First-principles data

[r2SCAN+rVV10] a shorted capacitor of polar (Pca21) Hf0.5Zr0.5O2 (111) between Ru(0001) electrodes, 6 cation planes thick, ordered alloy, hcp Ru strained to fit the film, abrupt single-domain model, polarization counted from cubic fluorite, polarized from bottom to top, with one added O atom just above cation plane 5 from the bottom (by its place in the cubic fluorite), one per 45 Å², neutral cell (remark: not checked against measurements): distance from the added O to the nearest Zr (after relaxation) = 2.16 Å, distance from the added O to the nearest O (after relaxation) = 1.46 Å